Q: What does r²SCAN+U give for Na3Y2CrO6 [C2/m]?
A: The density-of-states mass of conduction electrons is 3.0 m₀, the CB effective density of states at room temperature is 1.3e+20 per cm³, the energy separation to the next conduction band of the same spin is 0.04 eV, the E_CBM(opposite spin) − E_CBM is 0.50 eV, the mh* is 7.0 m₀ and the hole density-of-states effective mass is 9.6 m₀.

Q: What does DFT-r2SCAN give for Rb3InH6 [Cmc21]?
A: The density-of-states mass of conduction electrons is 0.73 m₀, the CB effective density of states at room temperature is 1.6e+19 per cm³, the gap to the next-higher conduction band is 0.44 eV, the mh* is 3.6 m₀, the hole density-of-states effective mass is 5.3 m₀ and the valence-band effective DOS at room temperature is 3e+20 per cm³.

Task: estimate the DFT-r2SCAN result for Pb2Rh2O7 [Fd-3m].
Answer: density-of-states mass of conduction electrons 1.6 m₀, CB effective density of states at room temperature 5.2e+19 per cm³, gap to the next-higher conduction band 0.97 eV, mh* 1.7 m₀, hole density-of-states effective mass 5.3 m₀ and valence-band effective DOS at room temperature 3.1e+20 per cm³

Task: estimate the r²SCAN+rVV10 result for ordered Mg0.5Cd0.5Te [P-4m2].
Answer: density-of-states mass of conduction electrons 0.16 m₀, CB effective density of states at room temperature 1.6e+18 per cm³, gap to the next-higher conduction band 0.98 eV, mh* 0.77 m₀, hole density-of-states effective mass 1.8 m₀ and valence-band effective DOS at room temperature 6.2e+19 per cm³